crystal & symmetry & case & functional & remark & C44 [GPa] & ν$_H$ & polycrystalline longitudinal sound velocity [km s⁻¹] & transverse acoustic velocity v$_T$ in polycrystalline form [km s⁻¹] & Θ$_D$ (elastic) [K] \\
\hline
Bi$_3$Hg$_4$K & P4/mmm, No. 123 & - & PET-OMat-S (machine-learned potential) & - & 3.09 & 0.431 & 2.031 & 0.707 & 73.76 \\
Ag$_4$FeLu$_5$ & P4/mmm, No. 123 & - & MACE-MPA-0 (machine-learned potential) & - & 32.66 & 0.290 & 3.258 & 1.770 & 210.0 \\
Pd$_5$Zr$_3$ & P4/mmm, No. 123 & - & PET-OMAD-S (machine-learned potential) & - & 47.14 & 0.376 & 4.554 & 2.031 & 264.7 \\
Cr$_2$Pd$_9$Zr & P4/mmm, No. 123 & - & PET-OMat-S (machine-learned potential) & - & 95.90 & 0.283 & 4.795 & 2.639 & 352.3 \\
Cr$_4$V$_9$ & R-3m, No. 166 & - & PET-OMat-S (machine-learned potential) & - & 41.40 & 0.373 & 6.127 & 2.754 & 390.9 \\
Ca2GeO4 & I4/mmm & at 16 GPa & PET-MAD-S 1.6 (machine-learned potential) & - & 79.49 & 0.293 & 8.635 & 4.674 & 704.6 \\
Cl$_6$SnZn & P312, No. 149 & - & MACE-MPA-0 (machine-learned potential) & - & 9.46 & 0.327 & 3.663 & 1.859 & 215.3 \\
Co2Sn3 & P-3m1 & - & SevenNet-0 (machine-learned potential) & - & 25.70 & 0.407 & 4.065 & 1.612 & 206.4 \\
CuGaLaPd & R3m, No. 160 & - & PET-OMat-S (machine-learned potential) & - & 19.62 & 0.340 & 3.788 & 1.867 & 227.9 \\
Ni$_2$PdZn & P4/mmm, No. 123 & - & PET-OMat-S (machine-learned potential) & - & 81.34 & 0.363 & 4.885 & 2.267 & 326.4 \\
BiSTeTl & R3m, No. 160 & - & SevenNet-0 (machine-learned potential) & - & 12.45 & 0.322 & 2.392 & 1.225 & 128.3 \\
Cr3NiSi4 & R3 & - & SevenNet-0 (machine-learned potential) & - & 36.42 & 0.400 & 6.022 & 2.460 & 362.4 \\
ZrAgGe2 & P4/nmm & - & PET-OMat-S (machine-learned potential) & - & 57.30 & 0.285 & 4.556 & 2.499 & 314.3 \\
CrCu$_3$ & I4/mmm, No. 139 & - & SevenNet-l3i5 (machine-learned potential) & not the ground state & 55.97 & 0.370 & 4.650 & 2.114 & 305.9 \\
Mg$_3$Si$_2$Zn$_4$ & P-62m, No. 189 & - & PET-OMAD-S (machine-learned potential) & - & 23.23 & 0.344 & 4.895 & 2.387 & 313.9 \\
Ga$_2$GdSb & P4/mmm, No. 123 & - & SevenNet-l3i5 (machine-learned potential) & - & 20.02 & 0.375 & 3.223 & 1.442 & 170.4 \\